Calculated properties

With r2SCAN+D3(BJ)-ATM, we obtain for Ti3Ru3Ir2PtSn3 (Imm2) a formation energy from the elements of -0.64 eV/atom.
Calculations on the (001) surface of NaReF6 (Fm-3m) (8.4 Å film) with LDA yield a total magnetic moment per atom of 0.25 μB per atom.
Calculations on the (0 0 1) face of monoclinic CuZrF6 (copper zirconium fluoride) (C2/m) (8.3 Å slab) with r2SCAN+D3(BJ)-ATM yield a total magnetic moment per atom of 0.12 μB per atom.
Calculations on W on the As site (W_As) in tetragonal H6AsNO4 (I-42d) (1 in every 4 substituted) with r2SCAN yield a length of lattice vector a of 7.795 Å, a unit-cell edge length c of 7.885 Å, an avg. dopant–NN distance (4 neighbors) of 1.781 Å and a change in cell volume per atom of 6.825 %.
With mTASK, we obtain for tetragonal Ta-Nb compound TaNb8 (I4/mmm) a near-Fermi-level density of states (DOS, window half-width ≈ 0.2 eV) of 1.303 states/eV per atom.
With PBEsol, we obtain for a (1 1 0)-oriented cubic Nb-Mo-Co compound Nb2MoCo surface (Fm-3m) (4.4 Å slab) a work function φ of 4.37 eV.
With BEEF-vdW, we obtain for the neutral Zr vacancy (V_Zr) (site 2 of 2) in rhombohedral Zr2TiMoC4 (zirconium titanium molybdenum carbide) (R3m) (pure-element reservoirs, 32-atom supercell) an E_f of 7.14 eV.
Calculations on the (0 1 0) face of monoclinic BaFeN3 (barium iron nitride) (C2/m) (8.9 Å slab) with HSE06 (remark: doubtful: it includes the strain energy of another functional's geometry) yield a surface energy of 0.39 J m-2.
Calculations on a neutral Ga-on-In antisite (Ga_In) (site 3 of 5) in monoclinic ordered In0.625Ga0.375N (Pm) (pure-element reservoirs, 32-atom supercell) with r2SCAN yield an E_f of -0.71 eV.
Calculations on SrInClBr2 (P21/m) with vdW-DF3-opt2 yield a calculated minimum direct band gap of 2.935 eV.
With r2SCAN, we obtain for a neutral Cs vacancy (8-fold site) in Cs3AgF4 (Immm) (32-atom cell) a total spin moment per cell of 1 Bohr magnetons and a largest atomic spin magnetic moment of 0.294 Bohr magnetons.
With r2SCAN+SOC, we obtain for Cl on the Se site (Cl_Se) (8-fold site) in orthorhombic Pd3Se2 (palladium selenide) (Cmcm) (1 in every 12 substituted) a near-Fermi-level density of states (DOS, window half-width ≈ 0.4 eV) of 0.569 states/eV per atom.